Simulation summary

low-cristobalite SiO$_{2}$(101) (single-silanol coverage: 4.9 nm⁻²), band of the O-H stretch of weakly hydrogen-bonded OH bonded to Hf and Si (one mode per cell) at the reacting site after the step O-HfCl3* + H2Se → O-HfCl2(SeH)* + HCl (earlier: HfCl4 binds at O-H and loses Cl as HCl), simulation cell of 1.6 nm² by rev-vdW-DF2 (remark: the product may have lower forms) -> mean bond length ⟨r⟩ of the stretching bonds 0.989 Å